First-principles data

Nb2Ta2YLa3O16 in C2, #5; hybrid DFT (HSE06) (remark: doubtful: it includes the strain energy of another functional's geometry); energy of mixing from La2TaNbO8 and Y2TaNbO8 in the C2 structure: 9.348 meV/atom